Simulation summary

bare W(110) slab, surface W atom (bonded to 10 W, and to 2 C and W of the adsorbate; level with the adsorbate-free surface's top heavy atom) beside the adsorbed product of the step W(CO)5* → W(CO)4* + CO* (earlier: W(CO)6 dissociates at its bond to CO), coverage 0.88 per nm² by r2SCAN on r2SCAN+rVV10 geometries (remark: the product may have lower forms) => net Bader charge of the tungsten atom in the ground state 0.49 e, Q_Bader of W (final state, incl. core-hole charge) -0.11 e
hydroxylated α-Al2O3(0001) surface with 15.3 bridging OH groups per nm², W atom (in Cl4W; bonded to 4 Cl, and to O of the surface) of the adsorbed product of the step O-H* + WCl5 → O-WCl4* + HCl, coverage 0.73 per nm² by r2SCAN on r2SCAN+rVV10 geometries (remark: the product may have lower forms; less sure, as electrons probably drifted into a level that the hole pulls down) => Q_Bader of W (final state, incl. core-hole charge) 2.11 e, local spin moment ms(W) with the core hole present 0.76 μB, Bader electrons gained by the adsorbate upon core-hole creation (overestimates the charge transfer) 0.42
excess W atom in non-crystalline HfO2, charge +1, mean over cells' lowest sites by r²SCAN (remark: a learned potential made the glass; an electronic state is unsure) => Bader effective charge of W, positive for electron loss 1.19 e, spin moment of the whole cell (N↑ − N↓) 1.5 μB
c-In2O3, defect pair of an Al-on-In substitution and a W-on-In substitution (AlIn–WIn), charge +3, on the In site with 6 O at 2.13 to 2.23 Å, atom: W with 6 O at 1.85 to 2.11 Å, part of the defect by r²SCAN => net Bader charge on W in the ground state 3.01 e
excess W atom in non-crystalline TiO2, charge +6, mean over cells' lowest sites by r²SCAN (remark: a learned potential made the glass) => Bader effective charge of W, positive for electron loss 3.10 e, spin moment of the whole cell (N↑ − N↓) 0.0 μB